{"formula": "Pb(001) in contact with Ru-terminated RuSi(111) (caesium chloride type)", "xc": "r2SCAN+rVV10", "work of separation (WoS) [J/m²]": 2.11, "adhesion energy Wad (capped at twice the metal's surface energy) [J/m²]": 0.93, "wetting angle θ [°]": 0, "interfacial separation [Å]": 1.77}